{"compound": "otherwise clean AlN(11-20)", "system": "reaction N2H4(g) + H* → N2H3* + H2(g) (exchange with a surface group; the molecule's H atom bonds to the surface group's H atom, and the rest of the molecule stays on the surface) at a surface Al atom, 1.07 nm² cell", "method": "r2SCAN+rVV10", "ZPE(TS) − ZPE(adsorbed reactants) [eV]": -0.08, "zero-point energy correction to the transition-state energy relative to the separated reactants [eV]": -0.04, "ΔZPE of adsorption prior to reaction [eV]": 0.04, "ZPE correction to the reaction energy from separated reactants to separated products [eV]": -0.15}
{"compound": "amorphous In-Zn-O with In:Zn = 1:5", "system": "O atom (bonded to 4 Zn at 1.95 to 2.08 Å), melt-quench model no. 3, without defects", "method": "r2SCAN meta-GGA", "remark": "such values missed their lab check; a learned potential made the glass", "oxygen-17 quadrupolar coupling C_Q [MHz]": 2.57, "quadrupolar asymmetry": 0.51}
{"compound": "clean, 2×1-reconstructed (001) face of germanium", "system": "band of the Ge-Si stretch of SiH bonded to two Cl and Ge (one mode per cell) at the reacting site after the step SiH2Cl2(g) → SiHCl2* + H* (at the two atoms of one dimer (bare Ge and bare Ge)), in-plane cell area of 2.6 nm²", "method": "DFT (PBEsol)", "remark": "the product may have lower forms", "harmonic vibrational wavenumber ν̃ [cm⁻¹]": 338}
{"compound": "single Na adatom on the Mo(110) surface", "method": "r2SCAN+rVV10", "nearest-neighbor Mo distance at the lowest-energy site [Å]": 3.20, "z_ad − z_top(clean) at the lowest-energy site [Å]": 2.78, "Bader charge at the most stable site [e]": 0.81, "adatom local spin magnetic moment, magnitude, by Hirshfeld analysis at the energetically most favorable site [μB]": 0.00}